Formula, Space group, Case, Functional, Remark, Result
Bi3SbTe6, R-3m, "interstitial magnesium atom, ordered structure, atoms exchanged with the bulk elements", r2SCAN+rVV10 with HSE06 band edges, a lower state may be missing; not checked against measurements, formation energy ΔEf with the Fermi level at the center of the bandgap -1.04 eV; favoured charge state with the Fermi energy at the middle of the band gap 2 e
ordered inverse spinel zinc orthostannate, P4_122, "interstitial cobalt atom, μi = μi(pure element) for every species", rev-vdW-DF2 with HSE06 band edges, a lower state may be missing; the guest may have taken a host atom's site; not checked against measurements, formation energy ΔEf with the Fermi level at the center of the bandgap 0.01 eV; favoured charge state with the Fermi energy at the middle of the band gap 3 e
ferroelectric LN, -, "scandium dopant on a niobium site, μi = μi(pure element) for every species", rev-vdW-DF2 with HSE06 band edges, not checked against measurements, formation energy ΔEf with the Fermi level at the center of the bandgap 0.72 eV; favoured charge state with the Fermi energy at the middle of the band gap -2 e
rhombohedral bismuth(III) selenide, R-3m, "phosphorus dopant on a bismuth site, μi = μi(pure element) for every species", r2SCAN+rVV10 with HSE06 band edges, not checked against measurements, formation energy ΔEf with the Fermi level at the center of the bandgap 1.30 eV; favoured charge state with the Fermi energy at the middle of the band gap 0.00 e
ordered Mg0.5Zn0.5Se, P-4m2, "interstitial nickel atom, ordered structure, atoms exchanged with the bulk elements", rev-vdW-DF2 with HSE06 band edges, a lower state may be missing; not checked against measurements, formation energy ΔEf with the Fermi level at the center of the bandgap 1.80 eV; favoured charge state with the Fermi energy at the middle of the band gap 0.00 e
BiSbTe3, P2/m, "interstitial oxygen atom, ordered structure, atoms exchanged with the bulk elements", rev-vdW-DF2 with HSE06 band edges, an unsure finite-size correction; a lower state may be missing; not checked against measurements, formation energy ΔEf with the Fermi level at the center of the bandgap -0.81 eV; favoured charge state with the Fermi energy at the middle of the band gap -2 e
yttrium aluminum nitride (YAl3N4), Cm, "platinum dopant on an aluminum site, ordered alloy, Wyckoff position 2a, coordinated by 4 N at an average distance of 1.95 Å, chemical potentials referenced to the elemental phases", rev-vdW-DF2 with HSE06 band edges, not checked against measurements, formation energy ΔEf with the Fermi level at the center of the bandgap 5.87 eV; favoured charge state with the Fermi energy at the middle of the band gap 0.00 e
ordered Ga0.5Al0.5Sb, P-4m2, "yttrium dopant on an aluminum site, ordered structure, atoms exchanged with the bulk elements", r2SCAN+rVV10 with HSE06 band edges, not checked against measurements, formation energy ΔEf with the Fermi level at the center of the bandgap -0.06 eV; favoured charge state with the Fermi energy at the middle of the band gap 0.00 e
tungsten(VI) oxide (WO3), P2_1/c, "rhenium dopant on a tungsten site, μi = μi(pure element) for every species", r2SCAN with HSE06 band edges, not checked against measurements, formation energy ΔEf with the Fermi level at the center of the bandgap 1.70 eV; favoured charge state with the Fermi energy at the middle of the band gap 1 e
Aurivillius-phase SBT, Cmc2_1, "interstitial palladium atom, μi = μi(pure element) for every species", r2SCAN with HSE06 band edges, a lower state may be missing; not checked against measurements, formation energy ΔEf with the Fermi level at the center of the bandgap 1.32 eV; favoured charge state with the Fermi energy at the middle of the band gap 2 e
sphalerite (zinc sulphide), -, "interstitial oxygen atom, μi = μi(pure element) for every species", r2SCAN with HSE06 band edges, a lower state may be missing; not checked against measurements, formation energy ΔEf with the Fermi level at the center of the bandgap 0.31 eV; favoured charge state with the Fermi energy at the middle of the band gap 0.00 e
As2Se3, C2/m, "interstitial Pt, with the pure elements as reservoirs", rev-vdW-DF2 with HSE06 band edges, a lower state may be missing; not checked against measurements, formation energy ΔEf with the Fermi level at the center of the bandgap 0.93 eV; favoured charge state with the Fermi energy at the middle of the band gap -2 e
GaAl7N8, Cm, "interstitial Li, an ordered alloy, with the pure elements as reservoirs", r2SCAN with HSE06 band edges, a lower state may be missing; not checked against measurements, formation energy ΔEf with the Fermi level at the center of the bandgap 1.13 eV; favoured charge state with the Fermi energy at the middle of the band gap 1 e
ordered Ga0.25Al0.75P, P-43m, "lithium dopant on a gallium site, ordered structure, atoms exchanged with the bulk elements", HSE, not checked against measurements, "formation energy ΔEf with the Fermi level at the center of the bandgap 1.74 eV; favoured charge state with the Fermi energy at the middle of the band gap -2 e; formation energy (charge +4, Fermi level at VBM) 2.14 eV; formation energy (charge 0, Fermi level at VBM) 2.76 eV; formation energy (charge -2, Fermi level at VBM) 4.05 eV"
alpha-bismuth(III) telluride, -, "interstitial manganese atom, μi = μi(pure element) for every species", rev-vdW-DF2 with HSE06 band edges, a lower state may be missing; not checked against measurements, formation energy ΔEf with the Fermi level at the center of the bandgap 0.42 eV; favoured charge state with the Fermi energy at the middle of the band gap 2 e
ordered Mg0.75Cd0.25Te, P-43m, "interstitial chlorine atom, ordered structure, atoms exchanged with the bulk elements", HSE, a lower state may be missing; not checked against measurements, "formation energy ΔEf with the Fermi level at the center of the bandgap -0.50 eV; favoured charge state with the Fermi energy at the middle of the band gap -1 e; formation energy (charge -1, Fermi level at VBM) 0.88 eV"